crystal; system; functional; remark; C_Q (e²qQ/h) of ⁷¹Ga [MHz]
melt-quenched amorphous InGaZnO₄ (quench rate 270 K/ps); Ga atom (bonded to 4 O at 1.83 to 1.86 Å), defect-free, quenched sample 8; HSE06 on r2SCAN geometries; "such values missed their lab check; a learned potential made the glass"; -20.1